With PET-OMat-S (machine-learned potential), we obtain for Nb3Ta3As2P4 (Cm) a Hill-averaged shear modulus G_H of 103.0 GPa and an E_Hill of 261.1 GPa.
With PET-OMat-S+D3(BJ) (machine-learned potential), we obtain for MgNa4Te2Cl2 (I4/mmm) a Hill-averaged shear modulus G_H of 17.97 GPa, an E_Hill of 45.35 GPa, a second-order elastic constant C11 of 63.23 GPa, a second-order elastic constant C12 of 22.13 GPa, a second-order elastic constant C13 of 15.64 GPa and a second-order elastic constant C33 of 54.21 GPa.
With PET-MAD-S 1.6 (machine-learned potential), we obtain for Zr2Hf2C3N (R-3m) a Hill-averaged shear modulus G_H of 155.7 GPa, an E_Hill of 377.9 GPa, a second-order elastic constant C11 of 423.8 GPa, a second-order elastic constant C12 of 114.2 GPa, a second-order elastic constant C13 of 124.5 GPa and a second-order elastic constant C33 of 402.5 GPa.
With EAM (force field), we obtain for Au5W3 (Im-3m) (remark: doubtful: the cell is unstable against strain in DFT) a Hill-averaged shear modulus G_H of 59.09 GPa, an E_Hill of 164.3 GPa, a second-order elastic constant C11 of 293.9 GPa, a second-order elastic constant C12 of 226.1 GPa and a second-order elastic constant C44 of 85.75 GPa.
Calculations on Cd2HgS3 (P3m1) with DFT-r2SCAN yield a Hill-averaged shear modulus G_H of 16.21 GPa, an E_Hill of 44.61 GPa, a second-order elastic constant C11 of 87.66 GPa, a second-order elastic constant C12 of 49.09 GPa, a second-order elastic constant C13 of 43.36 GPa and a second-order elastic constant C33 of 92.52 GPa.
With PET-MAD-S 1.6 (machine-learned potential), we obtain for AlIn2PAs2 (Cm) a Hill-averaged shear modulus G_H of 31.69 GPa and an E_Hill of 81.49 GPa.
Calculations on Al4MoTi (P2/m) with PET-OMat-S (machine-learned potential) yield a Hill-averaged shear modulus G_H of 64.16 GPa and an E_Hill of 163.1 GPa.
With MACE-MPA-0 (machine-learned potential), we obtain for AlZn2Ni3 (P4/mmm) a Hill-averaged shear modulus G_H of 41.26 GPa, an E_Hill of 112.9 GPa, a second-order elastic constant C11 of 200.4 GPa, a second-order elastic constant C12 of 96.57 GPa, a second-order elastic constant C13 of 140.4 GPa and a second-order elastic constant C33 of 140.5 GPa.